First-principles data

| formula | symmetry | system | method | remark | result |
|---|---|---|---|---|---|
| MgScGa | P63/mmc | - | MACE-MPA-0 (machine-learned potential) | - | shear modulus (Hill average) 34.05 GPa; Young's modulus (Hill average) 86.70 GPa; elastic constant C11 116.3 GPa; elastic constant C12 59.06 GPa; elastic constant C13 19.72 GPa; elastic constant C33 144.1 GPa |
| (100)-oriented monoclinic Ta4In surface | #12 | 20.3 Å thin film | r²SCAN+SOC | - | computed band gap 0.00 eV |
| orthorhombic MgZnW2N4 | #44 | - | DFT (LDA) | doubtful: it includes the strain energy of another functional's geometry | energy of mixing from MgWN2 and ZnWN2 in the P63/mmc structure -6.052 meV/atom |
| Ba2Ag2S2Se | C2/m | - | DFT-r2SCAN | - | electron effective mass 0.31 m_e |
| (010)-oriented monoclinic AcLaS4 surface | #8 | 10.3 Å thin film | DFT-HSE06 | - | surface energy 0.56 J/m2 |
| vanadium(IV) selenide | - | I_Se center in a sheet, 1 of 24 replaced | DFT-r2SCAN | doubtful | work function 5.14 eV |
| rhombohedral Ca3Sb2S4Te2 | #166 | As_S center (next to 3 Ca and 3 Sb), 1 of 16 replaced | DFT (LDA) | doubtful: it includes the strain energy of another functional's geometry | substitution energy 2.00 eV |
| monoclinic Te2P2S | #12 | - | PET-OMAD-S+D3(BJ) (machine-learned potential) | - | bulk modulus 53 GPa |
| La3Zn2Ga | Cmmm | - | DFT-r2SCAN | - | lattice constant a 5.309 Å; lattice constant b 15.98 Å; lattice constant c 3.770 Å |
| orthorhombic ordered In0.2Ga0.8N | #44 | P_N center (next to 2 Ga and 2 In), 1 of 15 replaced | vdW-DF-cx | doubtful: it includes the strain energy of another functional's geometry | substitution energy 2.15 eV |
| monoclinic LaZrTe3 | #12 | - | MS1 | - | density of states within about 0.4 eV of the Fermi level 0.510 states/eV per atom |
| tetragonal LaZn2Al2 | #139 | neutral La_i center, 25-atom cell, chemical potentials of the pure elements | DFT (LDA) | doubtful: it includes the strain energy of another functional's geometry | formation energy 5.47 eV |